compound  case  theory  remark  result
the second transition state in the aqueous cleavage of the Si-O bond of SiF3-OB(OH)3⁻ (a cluster model of borosilicate glass) by OH⁻  3 further explicit waters, etchant at 1 mol/L, associative path; at this point: Si-O forms  ωB97M-V/SMD//B3LYP-D4  continuum solvation is poor at so high a charge  WBI of the Si–O bond to the leaving group 0.67; q_IAO(central Si) 1.94 e; IAO charge q(O) of the leaving atom -0.93 e; WBI(Si–O, forming) 0.15
first intermediate in the aqueous cleavage of the Si-O bond of Si(NHSiH3)2(OH)-OSiH3 (a cluster model of silicon oxynitride) by HF  3 further explicit waters, etchant at 1 mol/L, associative path; at this point: adduct  ωB97M-V/SMD//B3LYP-D4  -  WBI of the Si–O bond to the leaving group 0.52; q_IAO(central Si) 1.82 e; IAO charge q(O) of the leaving atom -1.02 e; Wiberg bond index (WBI) for the new Si-F bond 0.43
fourth intermediate in the aqueous cleavage of the Si-O bond of SiF3-OSi(NH2)3 (a cluster model of silicon oxynitride) by water (helped by H3PO4)  3 further explicit waters, etchant at 1 mol/L, associative path; at this point: adduct  ωB97M-V/SMD//B3LYP-D4  -  WBI of the Si–O bond to the leaving group 0.47; q_IAO(central Si) 1.92 e; IAO charge q(O) of the leaving atom -0.99 e
second transition state in the aqueous cleavage of the Si-O bond of Si(OH)3-OTi(OH)3 (a cluster model of a silicate of Ti) by water (helped by H3PO4)  3 further explicit waters, etchant at 1 mol/L, associative path; at this point: H transfer  ωB97M-V/SMD//B3LYP-D4  -  WBI of the Si–O bond to the leaving group 0.54; q_IAO(central Si) 1.87 e; IAO charge q(O) of the leaving atom -0.86 e
first transition state in the aqueous cleavage of the Si-O bond of SiF3-OB(OH)3⁻ (a cluster model of borosilicate glass) by HF2⁻  3 further explicit waters, etchant at 1 mol/L, associative path; at this point: Si-F forms  ωB97M-V/SMD//B3LYP-D4  continuum solvation is poor at so high a charge  WBI of the Si–O bond to the leaving group 0.85; q_IAO(central Si) 2.09 e; IAO charge q(O) of the leaving atom -0.91 e; WBI(Si–F, forming) 0.10
fourth transition state in the aqueous cleavage of the Si-O bond of SiF3-OSi(OH)3 (a cluster model of SiO2) by H2PO4⁻  3 further explicit waters, etchant at 1 mol/L, associative path; at this point: H transfer  ωB97M-V/SMD//B3LYP-D4  -  WBI of the Si–O bond to the leaving group 0.43; q_IAO(central Si) 1.94 e; IAO charge q(O) of the leaving atom -0.94 e
third transition state in the aqueous cleavage of the Si-O bond of SiF2-O in the ring SiF2O(SiH2O)2 (a cluster model of strained SiO2) by water  3 further explicit waters, in pure water, associative path; at this point: Si-O breaks and H transfer  ωB97M-V/SMD//B3LYP-D4  -  WBI of the Si–O bond to the leaving group 0.39; q_IAO(central Si) 1.97 e; IAO charge q(O) of the leaving atom -0.93 e
the fourth transition state in the aqueous cleavage of the Si-O bond of SiF3-OAs(OH)2 (a cluster model of arsenic-doped oxide) by water  3 further explicit waters, in pure water, associative path; at this point: Si-O breaks  ωB97M-V/SMD//B3LYP-D4  -  WBI of the Si–O bond to the leaving group 0.15; q_IAO(central Si) 2.07 e; IAO charge q(O) of the leaving atom -0.82 e
aqueous Si(OSi(OH)3)2F-OSi(OH)3  dash indicates the target bond, before onset of attack  ωB97M-V/SMD//B3LYP-D4  -  WBI of the Si–O bond to the leaving group 0.74; q_IAO(central Si) 2.04 e; IAO charge q(O) of the leaving atom -1.02 e; energy of the highest occupied molecular orbital -11.605 eV; LUMO energy level (E_LUMO, potentially a diffuse state) 0.393 eV
first transition state in the aqueous cleavage of the Si-O bond of Si(OH)3-OSn(OH)3 (a cluster model of a silicate of Sn) by HF  3 further explicit waters, etchant at 1 mol/L, associative path; at this point: Si-F forms  ωB97M-V/SMD//B3LYP-D4  -  WBI of the Si–O bond to the leaving group 0.61; q_IAO(central Si) 1.93 e; IAO charge q(O) of the leaving atom -0.84 e; WBI(Si–F, forming) 0.20